DFT results

DFT (r2SCAN) run on antiperovskite Ti₃InN finished: average linear TEC at T = 100 K = 2.1 ppm/K, average linear TEC at T = 200 K = 4.3 ppm/K, average linear TEC at T = 300 K = 5.3 ppm/K, average linear TEC at T = 400 K = 5.7 ppm/K, average linear TEC at T = 500 K = 5.9 ppm/K, average linear TEC at T = 700 K = 5.9 ppm/K
r²SCAN+rVV10 run on ZnMnGa₄Se₈ (C2, #5), at T = 600 K finished: cubic anharmonic force as a percentage of the harmonic force at classical thermal displacements = 27, four-phonon scattering as a percentage of all scattering of heat-carrying phonons = 16, wave-like tunneling share of κL in percent = 5